DFT results

formula & case & theory & remark & Si 2p CLS vs. mean BE inside the Si [eV] & initial-state ΔBE(Si 2p) vs. mean line in the Si interior [eV] & final-state contribution to the Si 2p core-level shift relative to the mean line inside the silicon [eV] \\
\hline
SiO$_{2}$ on (001) silicon (model 2) & Si atom (bonded to 4 O at 1.60 to 1.63 Å; 5.7 Å into the amorphous SiO2 from the interface) in a stack & PBEsol ΔSCF on HSE06 geometries & atoms' shifts narrowly missed their lab check; one small model of the interface; the frozen core made Si's shifts 12% too large in test molecules; includes this model's interface dipole & 3.90 & 1.51 & 2.39 \\